Compound	Case	Method	Remark	Result
amorphous In-Ga oxide (In:Ga = 2:1)	O atom (bonded to 1 In and 2 Ga; 3.00 Å from the defect) at interstitial H (charge +1; as a hydroxyl; nearest metals In at 2.6 Å, In at 2.8 Å, In at 2.8 Å, Ga at 3.3 Å and In at 3.6 Å)	r²SCAN	such values missed their lab check; a learned potential made the glass	quadrupole coupling C_Q of ¹⁷O 4.97 MHz; field-gradient asymmetry η 0.84
indium gallium oxide (amorphous, 1 In per 2 Ga)	O atom (bonded to 2 In and 2 Ga; 3.68 Å from the defect) at an O vacancy holding two H (charge +2; as one H on metal and a hydroxyl; the missing O was bonded to 1 In and 2 Ga; nearest metals Ga at 1.9 Å, In at 2.2 Å, Ga at 2.5 Å, Ga at 2.8 Å and Ga at 3.6 Å)	LAK on r2SCAN geometries	such values missed their lab check; a learned potential made the glass	quadrupole coupling C_Q of ¹⁷O -1.81 MHz
amorphous InGaZnO4 (cooled at 3 K/ps)	O atom (bonded to 3 In and 1 Ga at 2.03 to 2.21 Å), defect-free, quenched sample 6	LAK on r2SCAN geometries	such values missed their lab check; a learned potential made the glass	quadrupole coupling C_Q of ¹⁷O 1.91 MHz
indium zinc oxide (amorphous, 2 In per 1 Zn)	O atom (bonded to 3 In; 2.79 Å from the defect) at an O vacancy holding one H (charge +1; as H on metal; the missing O was bonded to 3 In and 1 Zn; nearest metals In at 2.1 Å, Zn at 2.4 Å, In at 2.6 Å, In at 2.7 Å and In at 3.0 Å)	r²SCAN	such values missed their lab check; a learned potential made the glass; includes a lasting rearrangement of the glass	quadrupole coupling C_Q of ¹⁷O 4.06 MHz; field-gradient asymmetry η 0.19
amorphous Ga-Zn oxide (Ga:Zn = 1:5)	O atom (bonded to 4 Zn; 3.01 Å from the defect) at interstitial H (charge -1; as H on metal; nearest metals Zn at 1.6 Å, Zn at 1.7 Å, Zn at 3.1 Å, Zn at 3.5 Å and Ga at 3.5 Å)	LAK on r2SCAN geometries	such values missed their lab check; a learned potential made the glass; usually not the lowest form at this charge; includes a lasting rearrangement of the glass	quadrupole coupling C_Q of ¹⁷O 2.13 MHz
amorphous 2:3:1 indium-gallium-zinc oxide	O atom (bonded to 2 Ga and 1 Zn at 1.84 to 2.01 Å), defect-free, quenched sample 3	LAK on r2SCAN geometries	such values missed their lab check; a learned potential made the glass	quadrupole coupling C_Q of ¹⁷O 4.39 MHz
indium gallium oxide (amorphous, 3 In per 1 Ga)	O atom (bonded to 2 In and 1 Ga at 1.89 to 2.11 Å), defect-free, quenched sample 8	LAK on r2SCAN geometries	such values missed their lab check; a learned potential made the glass	quadrupole coupling C_Q of ¹⁷O 3.93 MHz
amorphous 3:1:2 indium-gallium-zinc oxide	O atom (neighbours Ga at 1.83 Å (which has 4 O), Zn at 1.90 Å (4 O), In at 2.15 Å (5 O); 3.08 Å from the defect) at interstitial H (charge -1; as H on metal; nearest metals Zn at 1.6 Å, Zn at 1.8 Å, Zn at 3.0 Å, Zn at 3.6 Å and Ga at 3.7 Å)	LAK on r2SCAN geometries	such values missed their lab check; a learned potential made the glass; usually not the lowest form at this charge; includes a lasting rearrangement of the glass	quadrupole coupling C_Q of ¹⁷O 4.95 MHz; field-gradient asymmetry η 0.64
amorphous 1:1:4 indium-gallium-zinc oxide	O atom (bonded to 2 In, 1 Ga and 1 Zn; 3.40 Å from the defect) at interstitial H (charge +1; as a hydroxyl; nearest metals Zn at 2.4 Å, In at 2.5 Å, Zn at 2.5 Å, In at 2.6 Å and Zn at 2.7 Å)	r²SCAN	such values missed their lab check; a learned potential made the glass; includes a lasting rearrangement of the glass; the sign means little, as η is near 1	quadrupole coupling C_Q of ¹⁷O 1.41 MHz; field-gradient asymmetry η 0.98
amorphous 1:1:2 indium-gallium-zinc oxide	O atom (bonded to 1 In, 2 Ga and 1 Zn; 3.09 Å from the defect) at interstitial H (charge -1; as H on metal; nearest metals Ga at 1.7 Å, Zn at 2.2 Å, In at 2.2 Å, Zn at 2.8 Å and In at 3.1 Å)	LAK on r2SCAN geometries	such values missed their lab check; a learned potential made the glass; usually not the lowest form at this charge	quadrupole coupling C_Q of ¹⁷O 1.20 MHz
indium gallium oxide (amorphous, 1 In per 5 Ga)	O atom (bonded to 3 Ga at 1.84 to 2.05 Å), defect-free, quenched sample 3	r2SCAN with semicore states	such values missed their lab check; a learned potential made the glass	quadrupole coupling C_Q of ¹⁷O 4.73 MHz
amorphous Ga-Zn oxide (Ga:Zn = 5:1)	O atom (bonded to 2 Ga; to 3 Ga without the defect; 3.03 Å from the defect) at interstitial H (charge +1; as a hydroxyl; nearest metals Ga at 2.4 Å, Ga at 2.5 Å, Ga at 2.9 Å, Ga at 3.0 Å and Ga at 3.0 Å)	LAK on r2SCAN geometries	such values missed their lab check; a learned potential made the glass	quadrupole coupling C_Q of ¹⁷O 5.03 MHz